According to LAK, Au₂PTe₃I₂ [Pm, #6] (with -1% equibiaxial strain parallel to (001) in the ordered crystal's frame) has a near-Fermi-level density of states (DOS, window half-width ≈ 0.4 eV) of 0.334 states/eV per atom. At the r2SCAN meta-GGA level, a neutral Os vacancy (V_Os) in pyrite-type OsSe₂ (24 atoms per supercell) (remark: doubtful) shows a near-Fermi-level density of states (DOS, window half-width ≈ 0.4 eV) of 0.339 states/eV per atom. At the GGA-PBEsol level, WTiO₄ [Cm, #8] (remark: doubtful: the cell isn't fully relaxed) shows a near-Fermi-level density of states (DOS, window half-width ≈ 0.4 eV) of 0.224 states/eV per atom. According to GGA-PBE, P substituting for Ge in Si2CGe [R3m] (14.3% P) has a near-Fermi-level density of states (DOS, window half-width ≈ 0.4 eV) of 0.172 states/eV per atom. According to GGA-PBE, Sb substituting for Bi in CsBi2 [Fd-3m] (25% Sb) (remark: doubtful) has a near-Fermi-level density of states (DOS, window half-width ≈ 0.4 eV) of 0.589 states/eV per atom. According to LAK, bcc Fe has a near-Fermi-level density of states (DOS, window half-width ≈ 0.4 eV) of 0.614 states/eV per atom, a spin polarization near the Fermi level of -64.96 % and a max. atomic spin moment ms of 2.744 μ_B. Experiment gives it an ordered moment of 2.2 μB (bcc, for Fe, 0 K, neutron diffraction). According to r2SCAN meta-GGA, tetragonal Pt₃Al [P4/mbm, #127] (remark: doubtful: the average over energy may be far from the value at the Fermi level itself, and can even change the other way) has a near-Fermi-level density of states (DOS, window half-width ≈ 0.4 eV) of 0.499 states/eV per atom. According to GGA-PBEsol, NiSi₂ [Fm3̄m, #225] has a near-Fermi-level density of states (DOS, window half-width ≈ 0.4 eV) of 0.288 states/eV per atom. At the PBE+D3 level, neutral C at an interstitial site (Cᵢ) in fcc Cu (27 atoms per supercell) shows a near-Fermi-level density of states (DOS, window half-width ≈ 0.4 eV) of 0.316 states/eV per atom. At the DFT-LDA level, TaWS₄ [P6̄m2, #187] shows a near-Fermi-level density of states (DOS, window half-width ≈ 0.4 eV) of 0.331 states/eV per atom. According to r2SCAN meta-GGA, a Ga-for-Au substitution (Ga_Au) (site 1 of 3) in Au₃CuSn₄ [P2/m, #10] (doped with 16.7% gallium) (remark: doubtful: the k-mesh, or the interpolation on it, may be too coarse) has a near-Fermi-level density of states (DOS, window half-width ≈ 0.4 eV) of 0.353 states/eV per atom. At the GGA-PBE level, CaMg₄Hf [P6̄m2, #187] shows a near-Fermi-level density of states (DOS, window half-width ≈ 0.4 eV) of 0.962 states/eV per atom.